Calculated properties

Compound	System	Theory	Remark	Isotropic ¹¹⁵In hyperfine coupling [MHz]	Principal ¹¹⁵In hyperfine value (smallest in size) [MHz]	Principal ¹¹⁵In hyperfine value (middle in size) [MHz]	Principal ¹¹⁵In hyperfine value (largest in size) [MHz]
amorphous-phase InGaZnO4	In atom (neighbours O at 2.14, 2.15, 2.16, 2.17, 2.23 and 2.35 Å; nearest metal In at 2.96 Å; 5.13 Å from the defect) at an O vacancy (charge +1; the missing O was bonded to 1 In, 1 Ga and 2 Zn; nearest metals Ga at 1.9 Å, Zn at 2.2 Å, Zn at 2.3 Å, In at 2.5 Å and Zn at 3.3 Å)	LAK on r2SCAN geometries	not checked against measurements; a learned potential made the glass; it may ionize in a larger cell; the isotropic part lacks core polarization; this form is never the stable one in HSE06	127	124	124	132